Calculated properties

crystal; space group; system; theory; remark; result
ScMg2Rh2 (001) surface; I4/mmm, No. 139; -; RPBE; -; CO adsorption energy (RPBE) -0.24 eV
Pd3SnGe2 (001) surface; Pnma, No. 62; slab: large; RPBE; -; CO adsorption energy (RPBE) -0.68 eV
ScMoGa6; Cmmm; (110) surface; RPBE; -; CO adsorption energy (RPBE) -1.76 eV
Y3S4 (100) surface; I4/mmm, No. 139; -; RPBE; -; CO adsorption energy (RPBE) -0.47 eV
Hf4ZrN5; I4/m, No. 87; -; RPBE; -; CO adsorption energy (RPBE) -0.88 eV
NbMo2Si6 (001) surface; C222, No. 21; -; RPBE; -; CO adsorption energy (RPBE) -1.66 eV
LaAgPd5ThS8 (100) surface; Pmm2, No. 25; -; RPBE; relaxed again to a volume 8% larger than its try's; CO adsorption energy (RPBE) -1.07 eV
Zr2SiAsSe2 (001) surface; P21/m, No. 11; -; RPBE; -; CO adsorption energy (RPBE) -0.09 eV
Rb2Hf4Zr2C3O6; P21/c; (100) surface, slab: large; RPBE; -; CO adsorption energy (RPBE) -0.18 eV
Ba2LaReO6 (112) surface; C2/m, No. 12; -; RPBE; relaxed again into space group P-1; "CO adsorption energy (RPBE) -0.46 eV; H2O adsorption energy (RPBE) -0.60 eV; CO adsorption energy minus H2O adsorption energy using the RPBE functional 0.13 eV"
RhSiTe (001) surface; Pbca, No. 61; -; RPBE; -; CO adsorption energy (RPBE) -0.91 eV
TcIrAl3 (010) surface; Cmcm, No. 63; -; RPBE; -; CO adsorption energy (RPBE) -0.76 eV
AgBi2Te4; R-3m; (0001) surface; RPBE; -; "CO adsorption energy (RPBE) -0.01 eV; COOH adsorption energy (RPBE) 0.41 eV; CO adsorption energy minus COOH adsorption energy using the RPBE functional -0.42 eV"
Ti4Si2N3 (0001) surface; P63/mmc, No. 194; slab: large; RPBE; -; CO adsorption energy (RPBE) -0.65 eV
Ba2PdGe2Si; Pmm2; (111) surface; RPBE; -; CO adsorption energy (RPBE) -0.96 eV
SmNi3Ge3 (116) surface; I4/mmm, No. 139; -; RPBE; -; "CO adsorption energy (RPBE) -1.35 eV; difference in adsorption energy (O minus CO) calculated with the RPBE functional 1.11 eV"